Calculated properties

1. Ca2VO4Cl (space group Pbcm), vanadium vacancy: r2SCAN with HSE06 band edges (remark: further charges may be stable) transition level ε(1−/2−) measured from the VBM 3.27 eV, transition level ε(1−/2−) measured down from the CBM 1.66 eV, transition level ε(2−/3−) measured from the VBM 3.75 eV, transition level ε(2−/3−) measured down from the CBM 1.18 eV, transition level ε(4−/5−) measured from the VBM 4.74 eV, transition level ε(4−/5−) measured down from the CBM 0.19 eV
2. AgMgVO4 (space group Pnma), interstitial hydrogen: hybrid DFT (HSE06) transition level ε(1+/0) measured from the VBM 2.37 eV, transition level ε(1+/0) measured down from the CBM 1.45 eV
3. Cu2In2SeS3 (space group C2), nitrogen at the sulfur position, Wyck. 2b, frac. coords. 0 0.21 0.5: DD-RSH-CAM transition level ε(0/1−) measured from the VBM 1.25 eV, transition level ε(0/1−) measured down from the CBM 0.25 eV
4. wurtzite aluminum nitride (space group P63mc), oxygen at the nitrogen position adjacent to a native nitrogen interstitial: DFT (r2SCAN) (remark: the host may rearrange around O_N–N_i(+1)) transition level ε(1+/0) measured from the VBM 1.19 eV